| Formula | Space group | System | Functional | Li–Ge separation averaged over 4 neighbours of the defect's lithium atom (64-site supercell, single-k-point sampling) [angstrom] | Si–Ge separation averaged over 4 neighbours of the defect's silicon atom (64-site supercell, single-k-point sampling) [angstrom] |
|---|---|---|---|---|---|
| diamond-cubic Ge | Fd-3m | Si on Ge's site next to interstitial Li, at the measured lattice, charge +1, C2v symmetry | RPBE | 2.532 | 2.420 |